First-principles data

Formula	Space group	Method	Result
tetragonal Ni6 Sn1 Ti1	P4/mmm	DFT (r2SCAN)	avg. Bader charge (Ti) 1.46 e; avg. Bader charge (Ni) -0.34 e; avg. Bader charge (Sn) 0.56 e
monoclinic Ni1 Rh2 Te4	C2/m	DFT (r2SCAN)	avg. Bader charge (Ni) 0.22 e; avg. Bader charge (Rh) -0.19 e; avg. Bader charge (Te) 0.04 e
hexagonal La1 Pt1 Sb1	P6₃/mmc	r2SCAN+rVV10	avg. Bader charge (La) 1.66 e; avg. Bader charge (Pt) -1.26 e; avg. Bader charge (Sb) -0.40 e
rhombohedral I6 In1 Rb2 Y1	R3	r2SCAN+rVV10	avg. Bader charge (Rb) 0.86 e; avg. Bader charge (Y) 1.97 e; avg. Bader charge (In) 0.65 e; avg. Bader charge (I) -0.72 e